1. VY2SbO8 [I-4m2]: r²SCAN density 4.729 g/cm³, mean distance to the nearest neighbour 1.873 Å, lattice constant a 7.183 Å, lattice constant c 6.513 Å, mean distance from the Sb site to its 4 nearest neighbours 1.865 Å
2. BiNiIn [F-43m]: r²SCAN density 9.762 g/cm³, mean distance to the nearest neighbour 2.765 Å, lattice constant a 6.384 Å, mean distance from the Bi site to its 4 nearest neighbours 2.765 Å
3. RbNaIn2Si2 [P4mm]: r²SCAN density 3.807 g/cm³, mean distance to the nearest neighbour 3.000 Å, lattice constant a 4.509 Å, mean distance from the In site to its 4 nearest neighbours 2.805 Å
4. Cu3V2 [I4/mmm]: r²SCAN density 8.005 g/cm³, mean distance to the nearest neighbour 2.528 Å, lattice constant a 2.528 Å, lattice constant c 18.98 Å, mean distance from the Cu site to its 12 nearest neighbours 2.573 Å
5. HfAuAl [P-62m]: r²SCAN density 12.34 g/cm³, mean distance to the nearest neighbour 2.677 Å, lattice constant a 6.765 Å, lattice constant c 4.100 Å, shortest distance from Au to another atom 2.586 Å
6. GaCd2CuO4 [I-42m]: r²SCAN density 6.322 g/cm³, mean distance to the nearest neighbour 1.974 Å, lattice constant a 4.848 Å, lattice constant c 9.435 Å, mean distance from the Cu site to its 4 nearest neighbours 2.106 Å
7. Ag9Pt [P4/mmm]: r²SCAN density 11.38 g/cm³, mean distance to the nearest neighbour 2.861 Å, lattice constant a 2.872 Å, lattice constant c 20.62 Å, mean distance from the Pt site to its 12 nearest neighbours 2.848 Å
8. ScLa3O [Pm-3m]: r²SCAN density 5.887 g/cm³, mean distance to the nearest neighbour 2.776 Å, lattice constant a 5.127 Å, mean distance from the Sc site to its 12 nearest neighbours 3.625 Å
9. InNa3I3Cl3 [P1]: r²SCAN density 3.550 g/cm³, mean distance to the nearest neighbour 2.731 Å, lattice constant a 7.304 Å, lattice constant b 7.362 Å, lattice constant c 7.648 Å, mean distance from Cl to its 4 nearest neighbours 2.795 Å
10. Ta3NbW2Cu2 [Pmm2]: r²SCAN density 14.72 g/cm³, mean distance to the nearest neighbour 2.739 Å, lattice constant a 3.253 Å, lattice constant b 6.511 Å, lattice constant c 6.021 Å, mean distance from the Cu site to its 8 nearest neighbours 2.740 Å
11. AuNa2PO4 [I-42m]: r²SCAN density 5.114 g/cm³, mean distance to the nearest neighbour 1.832 Å, lattice constant a 4.864 Å, lattice constant c 9.277 Å, mean distance from the Au site to its 4 nearest neighbours 2.382 Å
12. Na3CdF6 [R3]: r²SCAN density 3.508 g/cm³, mean distance to the nearest neighbour 2.174 Å, lattice constant a 5.698 Å, lattice constant c 14.92 Å, mean distance from the Cd site to its 6 nearest neighbours 2.143 Å
13. ScRbO2 [I-42d]: HSE06 density 3.494 g/cm³, mean distance to the nearest neighbour 2.216 Å, lattice constant a 5.975 Å, lattice constant c 8.650 Å, mean distance from the Sc site to its 4 nearest neighbours 1.983 Å
14. InCu2Mg [P4/mmm]: r²SCAN density 7.011 g/cm³, mean distance to the nearest neighbour 2.739 Å, lattice constant a 4.359 Å, lattice constant c 3.318 Å, mean distance from the Cu site to its 8 nearest neighbours 2.739 Å
15. Gd2AsO2 [I4/mmm]: PBEsol density 7.695 g/cm³, mean distance to the nearest neighbour 2.449 Å, lattice constant a 3.773 Å, lattice constant c 12.78 Å, mean distance from the Gd site to its 4 nearest neighbours 2.225 Å
16. AlB2-type yttrium diboride: r²SCAN density 5.036 g/cm³, mean distance to the nearest neighbour 2.175 Å, lattice constant a 3.301 Å, lattice constant c 3.863 Å, mean distance from Y to its 12 nearest neighbours 2.713 Å [experiment: density = 5.07 g/cm³ (AlB2 type, calculated from lattice constants, X-ray density), a = 3.304, c = 3.846 Å (AlB2 type)]
17. Zn7CaS5Se3 [P3m1]: r²SCAN density 4.247 g/cm³, mean distance to the nearest neighbour 2.384 Å, lattice constant a 3.921 Å, lattice constant c 26.28 Å, mean distance from the Ca site to its 4 nearest neighbours 2.706 Å
18. Pt2B3 [P63/mmc]: r²SCAN (remark: doubtful: two programs disagree under PBEsol) density 13.04 g/cm³, lattice constant c 13.55 Å
19. Rb4ClBr3 [Pm-3m]: r²SCAN density 3.179 g/cm³, mean distance to the nearest neighbour 3.428 Å, lattice constant a 6.857 Å, mean distance from the Rb site to its 6 nearest neighbours 3.428 Å
20. Al7CuCa2 [P4mm]: r²SCAN density 2.791 g/cm³, mean distance to the nearest neighbour 2.667 Å, lattice constant a 4.173 Å, lattice constant c 11.36 Å, mean distance from the Cu site to its 5 nearest neighbours 2.486 Å
21. AuAg3Te2 [R32]: r²SCAN density 7.374 g/cm³, mean distance to the nearest neighbour 2.651 Å, lattice constant a 8.170 Å, lattice constant c 9.067 Å, mean distance from the Te site to its 4 nearest neighbours 2.685 Å [experiment: AuAg3Te2 (I4132): density = 8.85 g/cm³]
22. ZrGaCd2 [I4/mmm]: r²SCAN density 7.885 g/cm³, mean distance to the nearest neighbour 2.865 Å, lattice constant a 4.052 Å, lattice constant c 9.894 Å, mean distance from the Cd site to its 12 nearest neighbours 3.087 Å
23. Rb3SeO4H [P-43m]: r²SCAN density 3.364 g/cm³, mean distance to the nearest neighbour 2.212 Å, lattice constant a 5.825 Å, mean distance from the Rb site to its 6 nearest neighbours 2.924 Å
24. Rb4Sn3GeSb2Bi2 [Cm]: PBEsol density 5.258 g/cm³, mean distance to the nearest neighbour 3.133 Å, lattice constant a 27.98 Å, lattice constant b 4.417 Å, lattice constant c 7.606 Å, β of the conventional cell 105.7 °
25. InPdAu2 [I4/mmm]: PBEsol density 14.95 g/cm³, mean distance to the nearest neighbour 2.801 Å, lattice constant a 3.961 Å, lattice constant c 8.713 Å, mean distance from the Pd site to its 12 nearest neighbours 2.896 Å
26. Sn3HfS8 [P-3m1]: r2SCAN+D3(BJ) density 4.763 g/cm³, mean distance to the nearest neighbour 2.562 Å, lattice constant a 7.317 Å, lattice constant c 5.948 Å, mean distance from Hf to its 6 nearest neighbours 2.563 Å, mean distance from Sn to its 6 nearest neighbours 2.569 Å
27. TiCdTeO6 [P312]: r²SCAN density 5.748 g/cm³, mean distance to the nearest neighbour 1.976 Å, lattice constant a 5.161 Å, lattice constant c 4.807 Å, mean distance from the Cd site to its 6 nearest neighbours 2.336 Å
28. AlHf2N MAX phase: r²SCAN density 10.57 g/cm³, mean distance to the nearest neighbour 2.412 Å, lattice constant a 3.180 Å, lattice constant c 14.28 Å, mean distance from the Hf site to its 3 nearest neighbours 2.238 Å
29. NaLi2YSb2 [P-3m1]: r²SCAN density 4.485 g/cm³, mean distance to the nearest neighbour 2.866 Å, lattice constant a 4.622 Å, lattice constant c 7.390 Å, mean distance from the Sb site to its 3 nearest neighbours 2.768 Å
30. Mg3Sc2Rh [P4/mmm]: r²SCAN density 3.518 g/cm³, mean distance to the nearest neighbour 2.943 Å, lattice constant a 3.219 Å, lattice constant c 12.10 Å, mean distance from the Rh site to its 8 nearest neighbours 2.776 Å
31. GaCuMg2Se4 [I-42m]: r²SCAN density 4.308 g/cm³, mean distance to the nearest neighbour 2.465 Å, lattice constant a 5.777 Å, lattice constant c 11.50 Å, mean distance from the Se site to its 4 nearest neighbours 2.499 Å
32. PtZn2Si [P63/mmc]: r²SCAN density 9.777 g/cm³, mean distance to the nearest neighbour 2.516 Å, lattice constant a 4.166 Å, lattice constant c 7.999 Å, mean distance from the Si site to its 3 nearest neighbours 2.405 Å